{"compound": "junction between HgZnSe (Hg content 31.25%) and InP, (110) orientation, at the in-plane lattice constant of InP", "method": "HSE06 + SOC", "remark": "this method failed a lab check: barrier for electrons", "electron barrier from the first layer into the second [eV]": 0.326}